First-principles data

HSE06 (relaxed in HSE06) gives interstitial O$_{2}$ in a-InGaZnO with In:Ga:Zn = 2:1:2 (cavity-adjacent site, triplet η¹-O$_{2}$ on In when q = 0, r(In–O) = 2.57 Å, terminal O not metal-coordinated, E$_{C}$ − E$_{F}$ = 0, relative to O$_{2}$(g)) (remark: a learned potential made the glass; not checked against measurements, and a related check on crystals missed; without dispersion; one site in one model) an E$_{f}$ (q = 0) of 0.92 eV, an E$_{f}$ (q = -1) of 0.13 eV and an E$_{f}$ (q = -2) of -0.20 eV.
DFT (r2SCAN) gives an In atom (neighbours O at 2.09, 2.11, 2.19 and 2.24 Å; H at 1.85 Å; nearest metal In at 3.25 Å; 1.85 Å from the defect) at an O vacancy holding one H (charge +1; as H on metal; the missing O was bonded to 4 In; nearest metals In at 2.2 Å, In at 2.2 Å, In at 2.5 Å, In at 3.1 Å and Zn at 3.4 Å) in a-In–Ga–Zn–O with cation ratio In:Ga:Zn = 10:1:1 (remark: not checked against measurements; a learned potential made the glass; without the cell's charged background, about 0.2 eV higher per unit of positive charge; with the core hole its sign may differ) a ΔE$_{B}$(In 1s, initial state) with respect to the pristine-film In average of 0.39 eV and an initial-state contribution to the In 1s binding energy shift, referenced to the same atom with no defect present of 0.20 eV.
binary-encounter-Bethe (BEB) theory on Hartree-Fock orbitals with an ωB97M-V threshold gives gaseous CoCl2(NHMe2) (name: dichloro(dimethylamine)cobalt) (remark: not checked against measurements; Hartree-Fock's electronic state may differ from DFT's) a total ionisation cross section σ$_{ion}$ for 10 eV electrons of 0.0728 Å², a total ionisation cross section σ$_{ion}$ for 12 eV electrons of 0.493 Å², a total ionisation cross section σ$_{ion}$ for 15 eV electrons of 2.31 Å², a total ionisation cross section σ$_{ion}$ for 20 eV electrons of 5.77 Å², a total ionisation cross section σ$_{ion}$ for 30 eV electrons of 10.9 Å² and a total ionisation cross section σ$_{ion}$ for 50 eV electrons of 15.5 Å².
r2SCAN ΔSCF on r2SCAN+rVV10 geometries predicts that a B atom (in B2H6; bonded to 4 H) of reacted B2H6 (rearranged) on am-Al$_{2}$O$_{3}$ with a surface OH concentration of 7.2 per nm² (at a coverage of 0.90/nm²) (remark: its lab check passed, but had no case like this; one small patch, and a learned potential made the glass; the surface is metastable, as it has a lower form; other products may be lower) has a BE(B 1s) relative to E$_{vac}$ of the surface prior to adsorption (single-line experimental calibration) of 193.59 eV.
harmonic transition-state theory on r2SCAN+rVV10//rev-vdW-DF2 predicts that the Ta(C$_{2}$H$_{5}$)Cl$_{4}$* + H* -> TaCl$_{4}$* + C$_{2}$H$_{6}$* step on the Al-terminated Al$_{3}$Ta(110) slab (remark: the same calculation in rev-vdW-DF2 missed its lab check on barriers; the program warned about an electronic state) has a lg(k$_{rev}$/s⁻¹) at 300 °C, site-normalised, unit coverages of -4.3.
RPBE//rev-vdW-DF2 gives the step in which adsorbed CH$_{3}$CH(CH$_{2}$)NC(CH$_{3}$)O and adsorbed O react to give adsorbed CH$_{3}$CH(CH)NC(CH$_{3}$)O and adsorbed OH on Co(0001) (remark: not checked against measurements) a surface reaction energy ΔE, each adsorbate in its own cell of 0.17 eV.
LAK on r2SCAN geometries gives an In atom (bonded to 4 O; to 5 O without the defect; 3.31 Å from the defect) at interstitial H (charge -1; as H on metal; nearest metals Ga at 1.7 Å, In at 2.0 Å, In at 2.7 Å, Ga at 3.1 Å and Ga at 3.1 Å) in amorphous InGaZnO4 (cooled at 270 K/ps) (remark: such values missed their lab check, which had only other elements; a learned potential made the glass; usually not the lowest form at this charge) a QCC C_Q for In-115 of 290 MHz.
rev-vdW-DF2//r2SCAN+rVV10 gives bis(ethylcyclopentadienyl)ruthenium adsorbed on a full inhibitor layer of acetic acid (bound by AcOH → C2H3O2* + ½ H2; 7.6 per nm²), less one molecule per cell, on bare Ru(0001) slab (supercell area of 1.57 nm²) (remark: not checked against measurements) an energy change on adsorption of the intact molecule (negative if bound) of -0.53 eV.
optB88-vdW//r2SCAN+rVV10 predicts that MoCl5 adsorbed on a full inhibitor layer of (dimethylamino)trimethylsilane (bound by SiMe3(NMe2) + H* → SiC3H9* + C2H7N; 2.0 per nm²) on β-Si$_{3}$N$_{4}$(0001) surface with OH and NH densities of 6.0 and 6.0 nm⁻², respectively (supercell area of 1.50 nm²) (remark: not checked against measurements; the slab has a lower form) has an energy change on adsorption of the intact molecule (negative if bound) of -0.60 eV.
HSE06 on r2SCAN+rVV10 geometries gives co-substituted antipolar Pbca-Hf$_{0.5}$Zr$_{0.5}$O$_{2}$ with Ga at a cation fraction of 6.25% and F at an anion fraction of 3.12% (cell and ions relaxed to zero stress, single Hf$_{15}$Zr$_{15}$Ga$_{2}$O$_{62}$F$_{2}$ SQS cell) (remark: not checked against measurements) a computed VBM–CBM gap (counting any defect levels) of 5.5 eV.
B2GP-PLYP-D3(BJ)//ωB97X-D3(BJ) gives the gas-phase ion-pair formation e⁻ + GeMe(OH)2 → Ge(OH)2⁺ + CH3⁻ + e⁻ (remark: not checked against measurements) a minimum energy thermochemically required for the reaction at 0 K of 10.69 eV.
r2SCAN + transition-state theory with r2SCAN vibrations predicts that Cu$_{3}$Al (#59) (off-stoichiometric with 0.2 at% extra Al, axes chosen so that a < b) (remark: this method missed its lab check on diffusion in compounds; leaves out a mechanism that could be faster; a lower path may exist) has an activation energy for net-transport (not tracer) diffusion of Al along the b axis at 300 °C of 1.72 eV, a log10 of the mass-transport (non-tracer) diffusion coefficient of Al along the b axis in cm²/s at 100 °C of -27.4, a log10 of the mass-transport (non-tracer) diffusion coefficient of Al along the b axis in cm²/s at 300 °C of -19.4, a log10 of the mass-transport (non-tracer) diffusion coefficient of Al along the b axis in cm²/s at 400 °C of -17.1, a D$_{0}$ of Al for net transport (not tracer), ∥ b of 5e-05 cm²/s and an activation volume for net-transport (non-tracer) diffusion of Al along the b axis of 0.82 atomic volumes.
DFT (PBEsol) gives lanthanum hopping between interstitial positions in diamond cubic Si (#227) (path: the lowest for long-range travel, charge +3) (remark: a change of spin could lower the barrier) an E$_{m}$ of 0.89 eV.
harmonic transition-state theory on r2SCAN+rVV10//rev-vdW-DF2 predicts that the reaction Al(C2H5)3* → Al(C2H5)2* + C2H5* on Al-terminated θ-CuAl2(001) precovered with 8.2 Cl per nm² (1.46 nm² cell) (remark: the same calculation in rev-vdW-DF2 missed its lab check on clean surfaces' barriers; the surface itself rearranges; any barrier to entering the layer is left out; may be too fast, as any rise to the separated fragments isn't counted) has a log10 of the reactive sticking coefficient at 300 °C, neglecting site blocking by the layer of -7.5.
DFT (PBEsol) predicts that (Y,Sc):ZrO$_{2}$, tetragonal P42/nmc, 6.25% Y plus 6.25% Sc cation-site substitution with compensating vacancies on 3.12% of O sites (cell and ions relaxed to zero stress, single Zr$_{28}$Y$_{2}$Sc$_{2}$O$_{62}$ SQS cell) (remark: not checked against measurements) has an orientationally averaged ε$_{∞}$ of 5.45.
PBE0-D3(BJ) predicts that the gas-phase reaction InH2(NHMe) → InH3 + HN=CH2 (remark: not checked against measurements) has a ΔH^‡(298 K), single step of 139.2 kJ mol⁻¹ and a Δ‡S (one step, 298 K, 1 bar) of -10 J/(mol K).